Simulation summary

According to r²SCAN, V substituting for Ti in TiTa4Mo5 (P4/mmm) (1 in 4) has a ΔE<sub>sub</sub> of -0.1 eV.
At the r2SCAN+SOC level, As substituting for Si in Ti6Ge2Si (P31m) (1 in 6) shows a ΔE<sub>sub</sub> of -0.7 eV.
At the PBEsol level, Br substituting for S (next to 4 Cd) in Cd4ZnS4Te (I-4m2) (1 in 12) shows a ΔE<sub>sub</sub> of 0.9 eV.
At the r2SCAN+D3(BJ) level, bismuth at the tellurium position (BiTe) in K<sub>2</sub>RbTeH (P4/mmm) (1 in 8) shows a ΔE<sub>sub</sub> of 2.8 eV.
According to r²SCAN, silicon at the aluminum position (SiAl) in AlIn<sub>3</sub>As<sub>2</sub>Sb<sub>2</sub> (C2) (1 in 5) (remark: doubtful) has a ΔE<sub>sub</sub> of 1.4 eV.
According to r²SCAN, aluminum at the zirconium position (AlZr) in TiZrSe<sub>4</sub> (P2/m) (1 in 4) (remark: doubtful: it includes the strain energy of another functional's geometry) has a ΔE<sub>sub</sub> of 2.9 eV.
According to HSE06, copper at the cobalt position (CuCo) in HfCo<sub>2</sub>Si<sub>2</sub> (I4/mmm) (1 in 10) has a ΔE<sub>sub</sub> of 1.1 eV.
According to PBEsol, iridium at the strontium position (IrSr) in tetragonal HfSrO<sub>3</sub> (1 in 6) has a ΔE<sub>sub</sub> of 10.8 eV.
At the MACE-MPA-0 (machine-learned potential) level, selenium at the arsenic position (SeAs) in Sc<sub>3</sub>AsTe<sub>3</sub> (P2<sub>1</sub>/m) (1 in 4) shows a ΔE<sub>sub</sub> of -0.8 eV.
According to BEEF-vdW, Bi substituting for Sb (next to 4 Ga) in Ga5AlAs4Sb2 (P3m1) (1 in 8) (remark: doubtful: it includes the strain energy of another functional's geometry) has a ΔE<sub>sub</sub> of 0.6 eV.
According to r2SCAN+D3(BJ)-ATM+SOC, silicon at the phosphorus position (SiP) (site 1 of 4) in In<sub>2</sub>PAs (R3m) (1 in 12) (remark: doubtful: it includes the strain energy of another functional's geometry) has a ΔE<sub>sub</sub> of 1.8 eV.
According to PBEsol, silver at the magnesium position (AgMg) in double perovskite La<sub>2</sub>MgGeO<sub>6</sub> (1 in 4) has a ΔE<sub>sub</sub> of 7.1 eV.